Simulation summary

compound & system & functional & remark & quadrupole coupling C_Q of ¹⁷O [MHz] & field-gradient asymmetry η \\
\hline
amorphous oxide with a metal composition of In:Ga:Zn = 2:1:2 & O atom (bonded to 2 In, 1 Ga and 1 Zn; 2.67 Å from the defect) at an O vacancy (charge +2; the missing O was bonded to 2 In and 1 Zn; nearest metals In at 2.3 Å, Zn at 2.6 Å, Zn at 2.8 Å, In at 2.9 Å and Zn at 3.2 Å) & r2SCAN & such values missed their lab check; a learned potential made the glass & -1.79 & 0.68 \\
amorphous oxide with a metal composition of In:Ga:Zn = 1:4:1 & O atom (bonded to 3 Ga; 2.75 Å from the defect) at an O vacancy holding one H (charge -1; as H on metal; the missing O was bonded to 1 In and 2 Ga; nearest metals In at 1.8 Å, Ga at 1.8 Å, Ga at 2.4 Å, Ga at 3.2 Å and Ga at 3.3 Å) & r2SCAN & such values missed their lab check; a learned potential made the glass; metals trap two of the electrons, and in HSE06 such forms are almost never as stable as charge +1 & 5.06 & 0.46 \\